Task: estimate the r²SCAN+rVV10 result for the (0 1 0) AgGaSe2 surface [Pmn21] (Se termination above Ag).
Answer: direction-averaged surface stress (tensile positive) 0.6 N/m

Q: What does HSE06 give for the (2 0 -1) C8H14N2O9Sr surface [C2/c] (O (out of H2O) termination above C, C, H2O, HO2, C, H, N, HO, C, SrC2H4O, C, HO, N, H, C, HO2, H2O, C, C, H2O and HO2, from the bulk band edges)?
A: The IP is 7.41 eV.

Q: What does r²SCAN+rVV10 with HSE06 band edges give for interstitial Co in tungstenite (WS2) [P63/mmc]?
A: The ZPL energy for hole capture by the -1 charge state is 0.89 eV, the reorganisation energy λ for hole capture by a centre of charge -1 is 0.10 eV, the ⟨ħω⟩ (h⁺ capture, initial q = -1) is 37 meV, the lower bound on the electron–phonon coupling strength (Huang–Rhys S) for hole capture at defect charge -1 is 2.6, the classical barrier height E_b for nonradiative h⁺ capture at q = -1 is 1.61 eV and the free-to-bound emission peak (radiative hole capture, initial q = -1) is 0.79 eV.

Task: estimate the r2SCAN result for the (10-10) Ni2Ta9S6 surface [P-62m] (Ta termination above TaS).
Answer: work function 3.40 eV

Q: What does r²SCAN with HSE06 band edges give for Tb on Sr's site in SrZr4(PO4)6 [R-3]?
A: The ZPL energy for hole capture by the 0 charge state is 5.25 eV, the reorganisation energy λ for hole capture by a centre of charge 0 is 0.75 eV, the ⟨ħω⟩ (h⁺ capture, initial q = 0) is 94 meV, the classical barrier height E_b for nonradiative h⁺ capture at q = 0 is 6.79 eV, the free-to-bound emission peak (radiative hole capture, initial q = 0) is 4.51 eV and the PL band width W(300 K) for hole capture by the 0 state is 0.64 eV.

Q: What does HSE06 give for a defect pair of a P substitutional on Ge and a P substitutional on Ge in zinc-blende Si0.5Ge0.5 (ordered arrangement of the alloy atoms) (remark: P_Ge–P_Ge can rearrange into a lower defect)?
A: The E_bind (p-type limit, E_F = E_v, positive = bound) is -0.33 eV and the E_bind (E_F = E_v + E_g/2, positive = bound) is -0.33 eV.

Q: What does r²SCAN+rVV10 give for the (0 0 1) AuSbTe surface [C2/c] (Te termination above Au)?
A: The perpendicular relaxation of the outermost tellurium atoms away from the slab's central plane is 0.24 angstrom.

Q: What does r²SCAN with HSE06 band edges give for an Al substitutional on Zn in BaZnO2 [P3121]?
A: The donor level (+/0) below E_c is 0.03 eV.

Task: estimate the r2SCAN result for the (11-22) paralstonite BaCa(CO3)2 surface (O termination above O, O and Ba3C2O4, from the bulk band edges).
Answer: IP 5.67 eV

Q: What does HSE06 give for a defect pair of interstitial H and an O-site vacancy in bixbyite Y2O3?
A: The metastable triple donor level (3+/2+) above E_v is 2.80 eV and the metastable triple donor level (3+/2+) below E_c is 2.85 eV.

Q: What does r2SCAN give for Ga on Sn's site next to Zn on Sn's site in rutile SnO2 [P42/mnm]?
A: The triple acceptor level (2−/3−) above E_v is 1.22 eV.

Task: estimate the r2SCAN result for a neutral Ba-site vacancy in NiAs-type BaO [P63/mmc] (Ba-rich growth conditions).
Answer: formation enthalpy 6.92 eV